First-principles data

[LAK on r2SCAN geometries] In-Ga-Zn oxide (amorphous, 1:3:2 metal atomic ratio), In atom (neighbours O at 2.14, 2.24, 2.25, 2.28, 2.28 and 2.30 Å; nearest metal In at 3.33 Å; 5.19 Å from the defect) at an O vacancy holding one H (charge 0; as H on metal; the missing O was bonded to 2 Ga and 1 Zn; nearest metals Ga at 1.8 Å, Ga at 1.9 Å, Zn at 2.6 Å, Ga at 3.5 Å and Zn at 3.6 Å) (remark: a learned potential made the glass; this form is never the stable one in HSE06): net s spin on the atom (in its PAW sphere) = 0.002 electrons, net p spin on the atom (in its PAW sphere) = 0.000 electrons, net d spin on the atom (in its PAW sphere) = 0.000 electrons
[DFT-r2SCAN] Si (elemental silicon) in Fd-3m, #227, stretched along [100] with all other stress components relaxed to a constant 4 GPa hydrostatic pressure, stress and strain in excess of their hydrostatic values: volume change (at 15% tensile strain) = 7.5 %, volume change (at 17.5% tensile strain) = 8.9 %, volume change (at 20% tensile strain) = 10.4 %, volume change (at 22.5% tensile strain) = 11.8 %, volume change (at 25% tensile strain) = 12.0 %, volume change (at 27.5% tensile strain) = 11.1 %
[ωB97M-V/SMD//B3LYP-D4] the aqueous cleavage of the Si-O bond of Si(OSiH3)3-OH (a cluster model of SiO2) by HF2⁻, 3 further explicit waters, etchant at 1 mol/L, associative path (remark: this method missed its lab check): gas-phase electronic part of the Gibbs energy barrier at 25 °C = -105.4 kJ/mol, continuum solvation part of the Gibbs energy barrier at 25 °C = 76.4 kJ/mol, zero-point part of the Gibbs energy barrier at 25 °C = 12.7 kJ/mol, thermal enthalpy part of the Gibbs energy barrier at 25 °C = -4.4 kJ/mol, entropic (-TΔS) part of the Gibbs energy barrier at 25 °C = 67.3 kJ/mol
[HISS] oxygen vacancy with incorporated hydrogen near the interface of amorphous SiO₂ on amorphous InGaZnO₄, model 2, in the amorphous SiO₂, 0.5 Å away from interface 2 (remark: one site in one model; includes a wider rearrangement of the stack; the passivant doesn't stay bonded at the defect; its depth differs with its charge; not checked against measurements): binding energy (positive if bound) relative to a free H atom (Fermi level at the VBM of amorphous InGaZnO4) = 5.92 eV, binding energy (positive if bound) relative to a free H atom (Fermi level at mid-gap of amorphous InGaZnO4) = 4.15 eV
[r2SCAN+rVV10] Pca2_1 ZrO₂ (101) slab in vacuum (8 cation layers), polar c axis, coverage of 3 H₂O per 37 Å² on each face (remark: not checked against measurements; it may have no barrier to the lower form; only metastable): mean bond length of O bound to 3 cations (at the polarization's positive face) = 2.11 Å, mean Bader charge of O bound to 3 cations (at the polarization's positive face) = -1.32 e, mean bond length of OH bound to 1 cation (at the polarization's positive face) = 2.13 Å, mean Bader charge of OH bound to 1 cation (at the polarization's positive face) = -0.70 e, mean bond length of OH bound to 2 cations (at the polarization's positive face) = 2.19 Å, mean Bader charge of OH bound to 2 cations (at the polarization's positive face) = -0.70 e
[DFT-r2SCAN] SiC (carborundum) in P6₃mc, #186, 4H phase, sheared along [-12-10] on (10-11), remaining stresses zero: strain normal to the plane (at 1.4% shear strain) = 0.0 %, strain normal to the plane (at 3.5% shear strain) = 0.1 %, strain normal to the plane (at 7% shear strain) = 0.3 %, strain normal to the plane (at 10.5% shear strain) = 0.6 %, strain normal to the plane (at 14% shear strain) = 1.1 %, strain normal to the plane (at 17.5% shear strain) = 1.7 %
[rev-vdW-DF2] bare Ta(110), ordered monolayer of the phosphonic acid C4H11O3P (R-PO(OH)2 → RPO3H* + ½ H2, R = butyl) (remark: not checked against measurements; a small difference, which magnifies errors; at one density or more, a proton has passed between the heads, so the equation gives their average form): reaction energy per added molecule (on going from 4.35 to 5.21 per nm², negative if favourable) = -2.0 eV
[DFT-r2SCAN] lanthanum-doped wurtzite AlN (16.7% of cation sites), (0001) growth plane, 0% biaxial strain, disorder represented by a single quasi-random Al₄₀La₈N₄₈ supercell (remark: the same calculation in r2SCAN+rVV10 missed its lab check): optical permittivity perpendicular to c = 5.10, optical permittivity along c = 5.22
[rev-vdW-DF2] Al/Sc-terminated Al₃Sc(111) with adsorbed CH₃: zero-point energy change on adsorption = 0.13 eV, net Bader charge on the adsorbate = -0.76 e, work function change on adsorption (one adsorbate per 1.16 nm²) = -0.15 eV, highest harmonic wavenumber of the adsorbate = 2977 cm-1
[r2SCAN+rVV10] Pt(MeCp)Me3 adsorbed on amorphous HfO2 with 6.7 OH per nm², associative (non-dissociative) adsorption at 0.84 nm⁻² (remark: one small patch, and a learned potential made the glass): shortest nonbonded distance from adsorbate H to surface Hf = 3.02 Å, largest change in Pt-C bond length on adsorption = -0.034 Å
[DD-PBE0] self-trapped hole center in a-In₂O₃ (peroxide configuration, q = +2), within a few angstroms of a valence-band-edge oxygen atom, originally with indium neighbors at 2.05, 2.07 and 2.08 Å, Fermi energy at the conduction band edge, with respect to the perfect film (remark: a learned potential made the glass; not checked against measurements, and a related check on crystals missed; one site in one model; includes a lasting rearrangement of the glass): formation energy (charge +2) = 2.73 eV
[DFT-r2SCAN] RuSi (ruthenium monosilicide) in Pm-3m, #221, stretched along [111], otherwise unconstrained (remark: not checked against measurements; in r2SCAN an instability sets in before the peak): engineering tensile strain at the peak stress = 22.5 %